{"compound": "bare anatase TiO2(101)", "system": "ordered monolayer of the thiol C11H25NS (R-SH → RS* + H*, R = 11-aminoundecyl, H* on a surface anion), 3.45 molecules per nm², 2 per cell", "method": "optB88-vdW on rev-vdW-DF2 geometries", "remark": "this kind of calculation missed its lab check; such changes were mostly too negative; protons moved, so the layer isn't quite the equation's product", "work function change upon coating (vacuum level shift, no band bending) [eV]": -0.56}